Computed values

According to PET-OMat-S (machine-learned potential), ScRuCo2C [#123] (biaxially strained by +1% in the (001) plane) has an E_strained − E_unstrained of 2.948 meV atom⁻¹ and a ⟨σ_∥⟩ (tension positive) of 3.894 GPa. At the PET-OMAD-S (machine-learned potential) level, gurimite (barium orthovanadate) (uniaxially strained by +0.75% along [1-100]) shows an E_strained − E_unstrained of 0.190 meV atom⁻¹ and a uniaxial stress (tension positive) of 0.537 GPa. According to r2SCAN, Al5As2Sb3 [I-4m2] (+2% biaxial strain in the (001) plane, other dimensions held) has an E_strained − E_unstrained of 9.084 meV atom⁻¹ and a ⟨σ_∥⟩ (tension positive) of 2.611 GPa. According to PET-OMat-S (machine-learned potential), AgCu2PS4 [#31] ((001) plane strained biaxially by +1.6%, remaining dimensions unchanged) has an E_strained − E_unstrained of 4.586 meV atom⁻¹ and a ⟨σ_∥⟩ (tension positive) of 2.338 GPa. At the MACE-MPA-0 (machine-learned potential) level, WPtCu [#129] (biaxially strained by -1% in the (110) plane) shows an E_strained − E_unstrained of 2.241 meV atom⁻¹ and a ⟨σ_∥⟩ (tension positive) of -2.464 GPa. At the optB88-vdW level, InS (indium monosulfide) [#58] (biaxially strained by +0.5% in the (100) plane) shows an E_strained − E_unstrained of 0.292 meV atom⁻¹ and a ⟨σ_∥⟩ (tension positive) of 0.348 GPa. According to LDA, delafossite YCuO2 [R-3m] (+4.5% shear strain between [11-20] and [1-100]) has an E_strained − E_unstrained of 5.804 meV atom⁻¹ and a σ_shear of 2.769 GPa. At the r²SCAN+D3(BJ)-ATM level, MgZnSn2As4 [#82] (biaxially strained by +1% in the (100) plane) shows an E_strained − E_unstrained of 1.279 meV atom⁻¹ and a ⟨σ_∥⟩ (tension positive) of 0.777 GPa. At the PBEsol+D3 level, Zn3SSe2 [#119] ((001) plane strained biaxially by +2.4%, remaining dimensions unchanged) shows an E_strained − E_unstrained of 10.48 meV atom⁻¹ and a ⟨σ_∥⟩ (tension positive) of 3.584 GPa. According to PET-MAD-S 1.6 (machine-learned potential), PbSi3Ge4 [#160] (biaxially strained by -2.25% in the (0001) plane) has an E_strained − E_unstrained of 10.44 meV atom⁻¹ and a ⟨σ_∥⟩ (tension positive) of -3.181 GPa. According to r2SCAN, CdCN2 (cadmium cyanamide) [#122] (biaxially strained by -0.75% in the (100) plane) has an E_strained − E_unstrained of 0.357 meV atom⁻¹ and a ⟨σ_∥⟩ (tension positive) of -0.441 GPa. According to optPBE-vdW, CdCl2-type magnesium dichloride (applied [1-100]–[11-20] shear of +1.8%) has an E_strained − E_unstrained of 0.602 meV atom⁻¹ and a σ_shear of 0.474 GPa.